Calculated properties

LuPdSn (P31m, trigonal), Sc substitutional on Lu, 1 of 9 replaced by HISS -> mean density of states in a window of roughly ±0.4 eV centred on EF 0.309 states/eV per atom
ordered Zr0.625Ti0.375N (Cmm2, orthorhombic), Ta substitutional on Zr (site 1 of 4), 1 of 10 replaced by PBEsol -> mean density of states in a window of roughly ±0.4 eV centred on EF 0.374 states/eV per atom